r2SCAN+rVV10 run on Si(111), with one Cl on each top Si atom, after replacing 7.8 Cl per nm² by F, 1.15 nm² cell finished: mean Bader charge of added F bonded to 1 Si = -0.86 e, d_F-Si (avg.), added F bound to 1 Si = 1.602 Å
r2SCAN+rVV10 run on β-Si3N4(10-10) with 6.8 HF/nm² adsorbed on the bare surface, periodic surface cell, 1.32 nm² in area (remark: a rebuilt layer, which a real surface needn't reach) finished: mean Bader charge of added H bonded to 1 N = 0.41 e, d_H-N (avg.), added H bound to 1 N = 1.014 Å
r2SCAN+rVV10 run on α-Al2O3 (0001), hydroxylated to 15.3 bridging OH per nm², with 1.5 HF adsorbed per nm², periodic surface cell, 1.37 nm² in area (remark: a rebuilt layer, which a real surface needn't reach) finished: mean Bader charge of added H bonded to 1 O = 0.58 e, d_H-O (avg.), added H bound to 1 O = 0.959 Å
r2SCAN+rVV10 run on initially unpassivated AlN(10-10) with hydrogen adsorbed to an areal density of 8.6 atoms/nm², periodic surface cell, 0.93 nm² in area finished: mean Bader charge of added H bonded to 1 Al = -0.77 e, d_H-Al (avg.), added H bound to 1 Al = 1.597 Å
r2SCAN+rVV10 run on surface-hydroxylated m-HfO2(001) having 7.6 bridging hydroxyls (OH) per nm² and then taking up 7.6 HF/nm², periodic surface cell, 1.05 nm² in area (remark: a rebuilt layer, which a real surface needn't reach) finished: mean Bader charge of added F bonded to 2 Hf = -0.77 e, d_F-Hf (avg.), added F bound to 2 Hf = 2.082 Å
r2SCAN+rVV10 run on previously bare (111) facet of bixbyite-phase In2O3 on which O atoms at an areal density of 6.8 nm⁻² have each been replaced with 2 Br, periodic surface cell, 1.78 nm² in area (remark: a rebuilt layer, which a real surface needn't reach) finished: mean Bader charge of added Br bonded to 2 In = -0.50 e, d_Br-In (avg.), added Br bound to 2 In = 2.682 Å
r2SCAN+rVV10 run on F-covered Mo(110) at a coverage of 4.8 F atoms/nm², starting from the clean surface, periodic surface cell, 0.84 nm² in area finished: mean Bader charge of added F bonded to 3 Mo = -0.75 e, d_F-Mo (avg.), added F bound to 3 Mo = 2.238 Å
r2SCAN+rVV10 run on restructured a-SiO2 terminated by free OH after adsorption of 0.7 HF molecules per nm², periodic surface cell, 1.45 nm² in area (remark: a rebuilt layer, which a real surface needn't reach; one patch of a glass that a learned potential made) finished: mean Bader charge of added F bonded to 1 Si = -0.86 e, d_F-Si (avg.), added F bound to 1 Si = 1.574 Å
r2SCAN+rVV10 run on slab of GaN(0001) passivated with OH on ¾ of its uppermost Ga atoms and H2O on the remaining ¼, at an added HF coverage of 1.9 per nm², periodic surface cell, 1.05 nm² in area (remark: the polar slab has an unscreened field; the starting surface has a lower form) finished: mean Bader charge of added F bonded to 1 Ga = -0.78 e, d_F-Ga (avg.), added F bound to 1 Ga = 1.810 Å